DFT results

We ran PBE+U on sodium bismuth titanate (space group P4mm, no. 99) (remark: doubtful) and found that its direction-averaged hole mass m$_{h}$ (harmonic mean) is 0.558 m0.